Simulation summary

* MgCd2CoO4 (Cm, monoclinic): optB88-vdW density of states within about 0.4 eV of the Fermi energy 0.304 states/eV per atom, largest single-site spin moment (m_max) 2.385 Bohr magnetons
* InBiTe (P3m1): PBE+D3 density of states within about 0.4 eV of the Fermi energy 0.527 states/eV per atom
* ordered Ge0.5SiSn0.5C (P3m1, trigonal): PBEsol density of states within about 0.4 eV of the Fermi energy 0.118 states/eV per atom
* TiVO4 (P-42_1m, tetragonal), [001] axis strained uniaxially by -2%: PBEsol density of states within about 0.4 eV of the Fermi energy 0.391 states/eV per atom, spin polarization near the Fermi level 75.66 %, largest single-site spin moment (m_max) 0.700 Bohr magnetons, energy relative to the unstrained structure 4.707 meV per atom, uniaxial stress (tension positive) -7.582 GPa
* antiperovskite Mn3GaC, spin-paired calculation: PBE density of states within about 0.4 eV of the Fermi energy 1.518 states/eV per atom
* W2MoReTe8 (Pm, monoclinic), ε_biax = -1.6% in the (001) plane: PBE+D3(BJ) density of states within about 0.4 eV of the Fermi energy 0.358 states/eV per atom, energy relative to the unstrained structure 6.133 meV per atom, half-trace of the in-plane stress tensor (compression negative) -2.606 GPa
* WMo6C7 (Cm, monoclinic): PBE density of states within about 0.4 eV of the Fermi energy 0.220 states/eV per atom
* W2MoNbS8 (P3m1, trigonal): rev-vdW-DF2 (remark: doubtful) density of states within about 0.4 eV of the Fermi energy 0.188 states/eV per atom
* CoNi2Si6 (Cmmm, orthorhombic): LDA (remark: doubtful) density of states within about 0.4 eV of the Fermi energy 0.155 states/eV per atom
* Cu6AsPO8 (P23, cubic): LDA (remark: doubtful) density of states within about 0.4 eV of the Fermi energy 0.189 states/eV per atom
* Hg2Sb2Te5 (P3m1, trigonal), ordering with P3m1 symmetry, 29% of pairs unlike: PBEsol density of states within about 0.4 eV of the Fermi energy 0.426 states/eV per atom, energy measured from that of the P-3m1 ordering with an unlike-pair fraction of 29% 27.50 meV per atom
* AuCuSn2 (P3m1), +2% uniaxial strain along [0001], other dimensions held: PBEsol density of states within about 0.4 eV of the Fermi energy 0.337 states/eV per atom
* Ni2SnBi (P-6m2, hexagonal): TPSS density of states within about 0.4 eV of the Fermi energy 0.547 states/eV per atom
* CuMnSb (I-4m2, tetragonal), ε_biax = -1% in the (100) plane: PBE (remark: doubtful: the average over energy may be far from the value at the Fermi level itself, and can even change the other way) density of states within about 0.4 eV of the Fermi energy 0.373 states/eV per atom
* Ti2NbCN2 (Amm2, orthorhombic), ε_biax = +0.5% in the (100) plane: r2SCAN+rVV10 density of states within about 0.4 eV of the Fermi energy 0.371 states/eV per atom
* La4PbSb2 (I-42d, tetragonal), ε_biax = +1.6% in the (001) plane: SCAN (remark: doubtful: the average over energy may be far from the value at the Fermi level itself, and can even change the other way) density of states within about 0.4 eV of the Fermi energy 0.827 states/eV per atom